DFT results

Within r²SCAN, the gallium–vacancy complex (GaMg–VO) in cubic MgO in No. 225 (charge -1, atom: Mg with 5 O at 2.10 to 2.14 Å, 2.1 Å from the defect) (remark: leaves out electrons in basins with no nucleus) is found to have a ground-state Bader charge of Mg of 1.60 e and a Bader charge difference Δq of Mg (defective minus pristine crystal) of -0.07 e.